Calculated properties

Within ωB97M(2)//PBE0-D3(BJ), the gas-phase reaction RuCp2 → RuCp + Cp (remark: not checked against measurements; far from the other functionals) is found to have a reaction enthalpy at 298 K of 628.8 kJ/mol. Substitutional Al on the Cu sublattice paired with a single Cu vacancy in orthorhombic AlCu3 (space group Pmmn, #59) (with lattice parameters ordered a < b) was studied in r2SCAN (remark: this method missed its lab check on diffusion in compounds), where its effective formation energy (stoichiometric crystal at 300 °C) equals 1.31 eV. One impact of a neutral 25 eV F atom on pristine W(110) (normal incidence, impact parameters 0.87 Å to top-layer W and 0.84 Å to W at depth 2.1 Å, slab at 0 K, depth measured from the topmost host atom, positive inward) was studied in r2SCAN molecular dynamics (remark: one trajectory, not a mean), where its distance from the projectile to its nearest atom (at 21.4 fs) equals 1.67 Å, its distance from the projectile to its nearest atom (at 26.1 fs) equals 1.54 Å, its distance from the projectile to its nearest atom (at 34.9 fs) equals 2.26 Å, its distance from the projectile to its nearest atom (at 39.1 fs) equals 2.35 Å, its distance from the projectile to its nearest atom (at 43.3 fs) equals 2.50 Å and its distance from the projectile to its nearest atom (at 52.1 fs) equals 3.11 Å. Within PBE0-D3(BJ)//ωB97X-D3(BJ), the gas-phase ion-pair formation e⁻ + TeH(OSiMe3) → Te(OSiMe3)⁺ + H⁻ + e⁻ (remark: not checked against measurements) is found to have a thermochemical threshold energy at 0 K of 9.76 eV. monolayer PtS2 on a polar monolayer of CuInP2S6 (√3×√3 on 1×1 cells, rotated by 30°, the polar layer strained to fit, as the polar layer's dipole switches from away from PtS2 to toward it) was studied in rev-vdW-DF2 (remark: not checked against measurements), where its change in energy equals -2.32 meV/Å², its change in the electrostatic potential step (vacuum above minus below) equals 1.106 V, its change in the conduction band offset (PtS2's edge minus the polar layer's) equals -0.891 eV and its change in the mean electrostatic potential at PtS2's atoms relative to the polar layer's equals 0.718 V. the reaction CHF2CH2(g) + e⁻ → C2H3F⁺(g) + F(g) + 2e⁻ (parent molecule: 2,2-difluoroethyl radical) was studied in CCSD(T)//ωB97X-D3(BJ) (remark: not checked against measurements), where its thermochemical threshold energy at 0 K equals 12.53 eV. the symmetrical tilt grain boundary (40-43)[1-210] in hcp ruthenium was studied in r2SCAN (remark: not checked against measurements), where its work of separation equals 4.83 J/m². Within HSE06 ΔSCF on r2SCAN+rVV10 geometries, a C atom (in C12H34N4Zr; bonded to 3 H and C; C-C 1.53 Å; one of 3 alike) of reacted Zr(NEtMe)4 (turned into C12H34N4Zr (with H2 from the slab, on O)) on α-cristobalite SiO2(101) slab with single (Q3) silanols at a coverage of 4.9 nm⁻² (adsorption density 0.61 nm⁻²) (remark: not checked against measurements; other products may be lower) is found to have a core-level C 1s binding-energy shift (relative to C bonded to 3 H and C in gaseous Zr(NEtMe)4) of 1.01 eV. dissociative electron attachment to gas-phase NHF2 yielding NF2⁻ + H was studied in r2SCAN-D4//ωB97X-D3(BJ) (remark: not checked against measurements), where its thermochemical threshold energy at 0 K equals 2.03 eV. Within rev-vdW-DF2, CH3CH(CH3)NCHCHNH(ads) → CH3CH(CH3)NCHCHN(ads) + H(ads) on NiSi(111) with mixed Ni/Si termination (remark: this method missed its lab check) is found to have an energy of the transition state relative to the gas-phase reactant of -2.34 eV. Interstitial Re in diamond cubic Si (space group Fd-3m) (net spin 1 μB at charge 0 and 2 μB at charge -1) was studied in r2SCAN (remark: the spin is unsure; such energies were too low in their lab check), where its vertical emission energy if radiative (hole capture at charge -1) equals 0.74 eV. Within ωB97M-V/SMD//B3LYP-D4, the reaction in water in which Cl2 oxidizes the Si–H bond of SiH(SiH3)2–H (a molecular model of silicon) (oxidation by a one-step mechanism, 1 mol dm⁻³ etchant, 3 explicit water molecules added) (remark: this method missed its lab check) is found to have a gas-phase electronic part of the Gibbs energy barrier at 25 °C of 0.0 kJ/mol, a continuum solvation part of the Gibbs energy barrier at 25 °C of 0.9 kJ/mol, a zero-point part of the Gibbs energy barrier at 25 °C of 3.2 kJ/mol, a thermal enthalpy part of the Gibbs energy barrier at 25 °C of 1.7 kJ/mol and an entropic (-TΔS) part of the Gibbs energy barrier at 25 °C of 47.0 kJ/mol.